Simulation summary

Crystal & Space group & Case & Method & Remark & Result & experiment \\
\hline
gaseous BBr2I & - & name: dibromoiodoborane & PBE0-D3(BJ)//ωB97X-D3(BJ) & not checked against measurements & vertical electron affinity 0.66 eV; EA_ad 1.12 eV; vertical detachment energy of the anion 2.03 eV & - \\
CHCHCCHC* → CCHCCHC* + H* on Ni(111) & - & - & RPBE//rev-vdW-DF2 & not checked against measurements & energy change of the surface reaction, each species adsorbed on its own 0.20 eV & - \\
pristine Ru(0001) & - & reaction [C5H14NSi]* + Ru(EtCp)(dmpd) → dmpd* + [C5H14NSi]Ru(EtCp)* (Ru(EtCp)(dmpd) = (2,4-dimethylpentadienyl)(ethylcyclopentadienyl)ruthenium) at a full inhibitor layer of (dimethylamino)trimethylsilane (bound by SiMe3(NMe2) → SiC5H14N* + ½ H2; 1.9 per nm²), 1.57 nm² surface unit cell, gas-phase pressure of 10 Pa & transition-state theory on optB88-vdW//r2SCAN+rVV10 & not checked against measurements; from a constrained structure, not a true saddle; the final products' energy is unknown; with estimated vibrations & lg(r_net / s⁻¹) per site, competing pathways excluded, T = 150 °C -42.4; lg(r_net / s⁻¹) per site, competing pathways excluded, T = 250 °C -34.5; lg(r_net / s⁻¹) per site, competing pathways excluded, T = 350 °C -29.1 & - \\
zinc blende gallium(III) arsenide & - & Si-vacancy pair (SiGa–VAs), spin state with total moment 0 μB for defect charge 0 and 1 μB for defect charge -1 & DFT (r2SCAN) & the same atoms are lower as another defect; one vibration describes it poorly; such values missed their lab check & Huang–Rhys factor S for relaxation in charge state 0 from the geometry of charge state -1 27; effective phonon energy at charge 0, 0/-1 configuration coordinate 11 meV; Huang–Rhys factor S for relaxation in charge state -1 from the geometry of charge state 0 41; effective phonon energy at charge -1, 0/-1 configuration coordinate 11 meV; emission FWHM at 0 K for hole capture in charge state -1 0.10 eV & - \\
4H-carborundum & No. 186 & F-for-C substitution (FC), 4H polytype, hexagonal (h) C site, neutral, 1 unpaired electron, F relaxed off the site, 1e20 defects/cm³, averaged over directions & r2SCAN + T-matrix and Boltzmann transport & this method missed its lab check; leaves out scattering by the defect's spin or reorientation; may not be converged in the phonon mesh; rough, as a distortion around the defect is nearly unstable & phonon thermal conductivity k_ph at 300 K for a Casimir length of 20 nm 23.4 W/(m·K); phonon thermal conductivity k_ph at 300 K for a Casimir length of 100 nm 45.0 W/(m·K); phonon thermal conductivity k_ph at 300 K for a Casimir length of 1000 nm 70.3 W/(m·K) & - \\
wz-GaN with a cation-site Gd concentration of 16.7% & - & (0001) film under -2% biaxial strain, one quasirandom Ga₄₀Gd₈N₄₈ supercell, lowest of the unconstrained polarization-reversal paths found, 48 f.u. reversed & HSE06 on r2SCAN+rVV10 geometries & not checked against measurements & ferroelectric switching energy barrier 88.4 meV per formula unit & - \\
gas-phase ion-pair formation e⁻ + HMe-amd → CH3NC(CH3)NH⁺ (rearranged) + CH3⁻ + e⁻ & - & parent molecule: N,N'-dimethylacetamidine & PBE0-D3(BJ)//ωB97X-D3(BJ) & not checked against measurements & E_th (thermochemical, 0 K) 9.74 eV & - \\
c-elemental silicon & - & interstitial Nb (Nbᵢ), spin state with total moment 1 μB for defect charge 0 and 0 μB for defect charge -1 & hybrid DFT (HSE06) & - & acceptor level (0/-) above E_v 0.95 eV; acceptor level (0/-) below E_c 0.18 eV & Si (Fd-3m): defect level below the conduction band 0.28 eV (single crystal, for Nb, acceptor, interstitial, DLTS) \\
the reaction CH3* + O* → CH2* + OH* on Mo(321) & - & - & r2SCAN+rVV10//rev-vdW-DF2 & the same calculation in rev-vdW-DF2 missed its lab check & E_act vs. separately adsorbed reactants 1.50 eV & - \\
the gas-phase reaction TaH5 + NH3 → TaH4(NH2) + H2 & - & - & transition-state theory on r2SCAN-D4//ωB97M-V & not checked against measurements; the reactants first form a complex; the barrier from the reactants' complex may be much higher & log10 of the pseudo-first-order rate constant in s⁻¹ at 100 Pa of co-reactant and 400 °C 6.8 & - \\
the reaction SiCl2* → SiCl* + Cl* on Sc/Si-terminated ScSi(010) (axes c < a < b) & - & - & harmonic transition-state theory on RPBE//rev-vdW-DF2 & the program warned about an electronic state; a bond is so stretched that an adsorbate may be little more than its pieces; the barrier may be far too high, as the path may not begin at the reactant's lowest pose; only an estimate, as no saddle converged & log10 k_b (s⁻¹ per site, unit coverages) at 300 °C -2.0 & - \\
Nb grown pseudomorphically on Os(0001) & - & - & DFT (PBEsol) & the same calculation in r2SCAN+rVV10 missed its lab check on wetting; the program warned about an electronic state & binding energy per atom of the first monolayer relative to free atoms (positive = bound) 7.82 eV & - \\
YCoC₂ & No. 38 & crystal structure from r²SCAN, cell edges a, b, c in order of increasing length & DFT (PBEsol) & - & areal ballistic conductance for transport normal to the (111) plane 0.315 ×10¹⁵ S/m² & - \\
Ni2Al3 & P-3m1 & off-center N on Al's site, the 1a Al site & RPBE + defect scattering theory & not checked against measurements & orientationally averaged specific residual resistivity (dilute limit) 36.0 μΩ cm per at.% & - \\
Al₅Mo & No. 167 & antisite disorder, long-range order parameter S = 0.74, with 1 fully ordered and 0 fully disordered & r2SCAN on PBEsol geometries & - & approximate relative contribution of aluminum to the PDOS at E_F 26 %; approximate relative contribution of molybdenum to the PDOS at E_F 74 % & - \\
Mo(cyclo[CCHCHCHCHCH])(C6H6) adsorbed on Mo/N-terminated β-Mo2N(001) & - & - & rev-vdW-DF2 & this method missed its lab check & formation energy, ΔE_form, using solid Mo, CH₄ gas and H₂ gas as references 10.08 eV & - \\